compound; space group; system; theory; remark; formation energy [eV]
Ca4GaSb; P4/mmm; neutral Ca vacancy, 24-atom cell, from the pure elements; r2SCAN+SOC; -; 1.81
IrPd3Al4; R3, #146; neutral V_Ir, pure-element reservoirs, 32-atom supercell; PBEsol; -; 2.15
CaAu2; Imma, #74; neutral N_i, 24-atom supercell, Ca-rich conditions; OFR2; doubtful: it includes the strain energy of another functional's geometry; 1.44
Mg4CdZn3O8; P1; neutral Mg vacancy (site 1 of 4), 32-atom cell, from the pure elements; PBEsol; -; 8.18
SnPtS4; P-3m1, #164; neutral V_S (site 1 of 4), pure-element reservoirs, 36-atom supercell; PET-OMat-S+D3(BJ) (machine-learned potential); -; 1.82
Ti3VC2; P6_3/mmc, #194; neutral vanadium-on-Ti antisite (6-fold site), pure-element reservoirs, 48-atom supercell; HSE06; doubtful: it includes the strain energy of another functional's geometry; -0.18
Ni2Si; Pmmn, #59; neutral Si_Ni (13-fold site), 36-atom supercell, Si-rich conditions; HSE06; doubtful: it includes the strain energy of another functional's geometry; 0.72
GaAl7P8; P3m1, #156; neutral Al_P (site 3 of 8), pure-element reservoirs, 48-atom supercell; WC; doubtful: it includes the strain energy of another functional's geometry; 4.27
YSc2Al3N6; P-3m1, #164; neutral V_Sc, pure-element reservoirs, 48-atom supercell; SevenNet-0+D3(BJ) (machine-learned potential); -; 8.19
Ta3WS6Te2; P1, #1; neutral V_S (site 4 of 6), pure-element reservoirs, 24-atom supercell; rev-vdW-DF2; doubtful: it includes the strain energy of another functional's geometry; 3.44
Hf3ZrS5Te3; Pm; neutral S vacancy (site 1 of 5), 24-atom cell, from the pure elements; rVV10; -; 4.28
CrSn4Se8; R-3m, #166; neutral V_Sn (site 1 of 2), pure-element reservoirs, 26-atom supercell; MACE-MPA-0 (machine-learned potential); -; 0.33
MgCd3Hg4Te8; Pm, #6; neutral V_Cd (site 3 of 3), pure-element reservoirs, 32-atom supercell; r2SCAN; -; 2.62
Sc3IrO; Cmcm, #63; neutral Ir_Sc (15-fold site), pure-element reservoirs, 30-atom supercell; PBEsol; -; 1.47
MgPb6S7; P-1; neutral Li interstitial, 28-atom cell, from the pure elements; r2SCAN+SOC; doubtful: it includes the strain energy of another functional's geometry; -0.54
Sc3AlN2; P6_3/mmc, #194; neutral V_Al, pure-element reservoirs, 48-atom supercell; LDA; doubtful: it includes the strain energy of another functional's geometry; 2.17